Simulation summary

Y2ScGa9 (P4/mmm) by DFT (r2SCAN) => average QTAIM atomic volume of Y 15.1 Å3, average QTAIM atomic volume of Sc 11.5 Å3, average QTAIM atomic volume of Ga 20.0 Å3
BaLa2Se4 (Cmcm) by r²SCAN+rVV10 => formation energy from the elements -2.34 eV per atom
Ni2Al5 (C2/c) by DFT (r2SCAN) => formation energy from the elements -0.42 eV per atom
Tl2AuAsBr6 (P1) by r²SCAN+rVV10 shifted to the HSE06 gap => RI (long-wavelength limit) 2.37, electronic contribution to the dielectric constant 5.64, n(589 nm) 2.55, double refraction at long wavelengths 0.134, birefringence value (Δn) at λ = 589 nm 0.169, optical absorption edge at 1 μm⁻¹ (direct transitions only) 3.15 eV
erniggliite (SnTl2As2S6) by r²SCAN+rVV10 => elastic modulus c15 2.1 GPa
LaPbKBr6 (No. 163) by r²SCAN+rVV10 => hole effective mass in the ab plane 9.1 m_e, hole effective mass along c 9.1 m_e
Fe2Mn3Li5O10 (No. 2) by r²SCAN+U => theoretical E_g^dir 1.54 eV
Ru3Ti2Zr (No. 123) by DFT (r2SCAN) => reflectance at 450 nm 61 %, reflectance at 550 nm 57 %, reflectance at 633 nm 58 %, reflectance at 650 nm 57 %
CeP5O14 (Pmna) by r²SCAN+U => formation energy from the elements -2.64 eV per atom
Cm2Br5 (No. 11) by r²SCAN+rVV10 shifted to the HSE06 gap => theoretical onset–gap separation (E_onset − E_gap) 0.58 eV, optical absorption edge at 10 μm⁻¹ (direct transitions only) 2.30 eV, α at 589 nm (direct transitions only) 8.9 per μm, photovoltaic efficiency limit of a 0.5 μm film from direct optical transitions 21.6 %
Fe2CaSi2 (No. 139) by DFT (r2SCAN) => ⟨q_Bader⟩(Ca) 1.36 e, ⟨q_Bader⟩(Fe) 0.00 e, ⟨q_Bader⟩(Si) -0.68 e
NH4Ga(NH3)F4 (C2/m) by r²SCAN+rVV10 => convex hull distance ΔE_hull 5 meV per atom, cohesive energy E_c 3.73 eV per atom, ρ 2.75 g/cm3
MnCdCsCl5 (No. 15) by r²SCAN+U+rVV10 => electron effective mass at 6° from the c axis 0.47 m_e, electron effective mass along b 0.70 m_e, m_e* at 6° from the (100) plane normal 0.75 m_e
Al2Zn4Zr3 (No. 12) by DFT (r2SCAN) => ρλ product along the least favorable axis 26.3 ×10⁻¹⁶ Ω m²
La4Ag2N (C2/m) by DFT (r2SCAN) => elastic modulus c44 28.5 GPa, elastic modulus c55 22.5 GPa, elastic modulus c66 12.6 GPa, elastic modulus c15 2.4 GPa, elastic modulus c25 -5.0 GPa, elastic modulus c35 -1.2 GPa
TlNaCs2As2 (No. 72) by r²SCAN+rVV10 shifted to the HSE06 gap => RI (long-wavelength limit) 2.91, electronic contribution to the dielectric constant 8.46, n(589 nm) 3.65, double refraction at long wavelengths 0.265, birefringence value (Δn) at λ = 589 nm 0.402, optical absorption edge at 1 μm⁻¹ (direct transitions only) 1.34 eV
ReFrF8 (No. 129) by DFT (r2SCAN) => r2SCAN band gap before spin-orbit correction 2.27 eV
GaInZn (No. 129) by DFT (r2SCAN) => volume 19.5 Å^3/atom
Nb6Li3O11 (No. 164) by DFT (r2SCAN) => nearest-neighbour Nb–O distance 1.99 Å, nearest-neighbour Li–O distance 2.01 Å
scheelite scandium vanadate by DFT (r2SCAN) => elastic modulus c11 311 GPa, elastic modulus c12 147 GPa, elastic modulus c13 111 GPa, elastic modulus c33 235 GPa, elastic modulus c44 47.1 GPa, elastic modulus c66 41.8 GPa
UKRbCl6 (No. 163) by r²SCAN+U => saturation magnetization 0.070 T
FeLiRbBr4 (No. 82) by r²SCAN+U+rVV10 => magnitude of e²qQ/h at the Br site 117 MHz, Br NQR frequency ν_NQR (highest line) 58.3 MHz
GaMn3C2 (No. 194) by DFT (r2SCAN) => nearest-neighbour Mn–C distance 1.93 Å, nearest-neighbour Mn–Ga distance 2.68 Å
Sn2In6Sr (No. 123) by hybrid DFT (HSE06) => theoretical band gap 0.00 eV